First-principles data

At the LDA level, the tetragonal HgZnTe2 (110) surface (space group No. 122) (8.9 Å thick film) (remark: doubtful: it includes the strain energy of another functional's geometry) shows a surface energy per unit area of 0.32 J/m^2.
According to SOGGA, the hexagonal Mg3Y3Rh2Zn (10-10) surface (space group No. 189) (19.2 Å thick film) (remark: doubtful: it includes the strain energy of another functional's geometry) has a surface energy per unit area of 1.32 J/m^2.
At the PET-OMat-S+D3(BJ) (machine-learned potential) level, the tetragonal Cs2SnBr4I2 (100) surface (space group No. 139) (7.9 Å thick film) shows a surface energy per unit area of 0.15 J/m^2.
According to HSE06, the cubic RuRhAl2 (110) surface (space group No. 225) (4.2 Å thick film) (remark: doubtful: it includes the strain energy of another functional's geometry) has a surface energy per unit area of 2.60 J/m^2.
At the HSE06 level, the rhombohedral Ca2AsI (11-20) surface (space group No. 166) (10.8 Å thick film) shows a surface energy per unit area of 0.70 J/m^2.
At the vdW-DF-cx level, the hexagonal Hf3RhAu2Al3 (10-10) surface (space group No. 189) (17.3 Å thick film) (remark: doubtful: it includes the strain energy of another functional's geometry) shows a surface energy per unit area of 2.36 J/m^2.
According to r2SCAN, the R-Nb2O5 (010) surface (3.8 Å thick film) has a surface energy per unit area of 0.66 J/m^2.
According to PBEsol, the rhombohedral TiZn6 (0001) surface (space group No. 166) (13.8 Å thick film) has a surface energy per unit area of 1.20 J/m^2.
According to HISS, the orthorhombic WCrB (100) surface (space group No. 71) (7.6 Å thick film) (remark: doubtful: it includes the strain energy of another functional's geometry) has a surface energy per unit area of 4.47 J/m^2.
At the WC level, the monoclinic Ga2Ti2O7 (010) surface (space group No. 14) (9.8 Å thick film) (remark: doubtful: it includes the strain energy of another functional's geometry) shows a surface energy per unit area of 0.96 J/m^2.
According to PBEsol+SOC, the orthorhombic CrAl (110) surface (space group No. 74) (6.1 Å thick film) (remark: doubtful) has a surface energy per unit area of 2.48 J/m^2.
At the r2SCAN level, the orthorhombic Pb3CdSeTe3 (010) surface (space group No. 38) (13.2 Å thick film) (remark: doubtful: the cell's symmetry or starting geometry may have kept it from a lower structure) shows a surface energy per unit area of 0.43 J/m^2.